DFT results

| crystal | space group | system | functional | remark | result |
|---|---|---|---|---|---|
| monoclinic ZrO$_2$($\bar{1}$11), hydroxylated (4.5 bridging OH per nm²) | - | bis(ethylcyclopentadienyl)ruthenium adsorbed on a full inhibitor layer of 3-hexyne (bound by hexyne + H* → C6H11*; 3.0 per nm²), less one molecule per cell,, 1.33 nm² surface unit cell, gas-phase pressure of 10 Pa | transition-state theory on optB88-vdW//r2SCAN+rVV10 | not checked against measurements; the reference layer relaxed to a lower form; with estimated vibrations | lg θ$_{eq}$ for molecular adsorption at 250 °C, with no reactions considered -5.9 |
| gas-phase reaction ZrCl3(OMe) → ZrCl3 + OMe | - | - | ωB97M(2)//PBE0-D3(BJ) | not checked against measurements | bond-breaking enthalpy at 298 K 487.5 kJ mol⁻¹ |
| sinoite (Si$_2$N$_2$O) | - | missing Si atom, net magnetization 1 μB (q = -1), 0 μB (q = -2), metastable geometry for q = -2 | DD-r2SCAN | one charge is never the lowest (negative U); such values missed their lab check | luminescence band width at 0 K for capture of an electron by the defect with charge -1 0.74 eV; 0 K emission peak width (FWHM) for capture of a VBM hole by the -2 charge state 0.72 eV |
| GeSi$_3$ | P$\bar{4}$m2 | Gd at the Ge position, ordered alloy, μ(Gd) = 0 eV, μ(Ge) = 0 eV, with μ = 0 for each pure element | r2SCAN with HSE06 band edges | not converged with the cell's size; the guest's 4f shell is frozen; not checked against measurements | E$_{form}$ at the VBM (q = +1) 2.11 eV; E$_{form}$ at the VBM (q = 0) 2.57 eV; E$_{form}$ at the VBM (q = -1) 2.85 eV; E$_{form}$ at the VBM (q = -2) 4.33 eV; energy of defect formation with the Fermi level at the gap centre 2.39 eV |
| wurtzite BeO | P63mc | As on Be's site | G0W0@r2SCAN + r2SCAN relaxation energies | the host's gap may be too narrow; not converged with the cell's size; not checked against measurements | (+1/0) charge transition level above the VBM 6.09 eV; acceptor ionization energy (0/−1) 6.85 eV |
| the aqueous equilibrium C2H8O7P2 ⇌ C2H7O7P2⁻ + H⁺ | - | ligand, in any protonation state: 1-hydroxyethane-1,1-diphosphonate | r2SCAN-D4/SMD//B3LYP-D4 with no outer waters and a literature proton hydration energy | the same calculation in ωB97M-V/SMD missed its lab check; the method's mean absolute error on like measurements is 3.4 log units | acidity constant pK_a at 25 °C -2.6 |
| a free-standing (0001) film of 4 cation layers cut from wurtzite (P63mc) AlN | - | 2×2 cell, with 1 × (N³⁻ added on the positive face and N³⁻ taken off on the negative face) per 33 Å² cell | r2SCAN+rVV10 | not checked against measurements | in-plane surface stress τ in the direction of the 6.20 Å cell vector (positive in tension) -0.70 N/m; surface stress σ$_s$ perpendicular to the 6.20 Å cell vector (negative if compressive) -0.69 N/m; magnitude of the shear component of the surface stress along the 6.20 Å axis 0.01 N/m |
| (010) surface of NiSi (indexed in Pnma with b as the shortest axis), initially clean, following adsorption of 10.6 hydrogen atoms per nm² | - | reaction 1/2 H2(g) → H(surface), 1.13 nm^2 surface supercell | RPBE//r2SCAN+rVV10 | not checked against measurements; a rebuilt layer, which a real surface needn't reach; the starting surface has a lower form | mean reaction energy between zero coverage and this coverage -0.19 eV; mean ΔE$_{rxn}$ from 7.1 nm⁻² up to this coverage -0.03 eV |